DFT results

Crystal; System; Theory; Remark; EIS − E(site⁰) − E(HCl, gas) [eV]; Energy of the transition state with respect to the neutral site plus free HCl [eV]; FS energy referenced to the separated reactants, neutral site and gas-phase HCl [eV]
regular Ge–Ge pair bond in the near-interface region of GeO2 on Ge(001); 1.1 Å into the Ge from interface 1, total charge 0, reaction: Ge-Ge + HCl → Ge-Cl + H-Ge; HISS; "one path at one site in one model; may include a change elsewhere in the stack; not checked against measurements"; 0.71; 2.92; 2.16